Computed values

yttrium chromium oxide Y2CrO6 (C2/c), (110) surface, top layer O (out of 4 O), then O, Cr, O, 3 O (out of 4 O) and Y | r2SCAN meta-GGA | surface energy γ 0.60 J/m^2
BeGeN2(100) surface (Pna21), top layer BeGeN2, then BeGeN2 | r2SCAN meta-GGA | surface energy γ 2.20 J/m^2
hafnium niobium antimonide Hf2NbSb (P4/mmm), (101) surface, top layer half a layer of Nb, then Hf | r2SCAN meta-GGA | surface energy γ 1.81 J/m^2
ZnBeS2 (Pna21), (010) surface, ending in S over ZnBe | r2SCAN meta-GGA | surface energy γ 0.55 J/m^2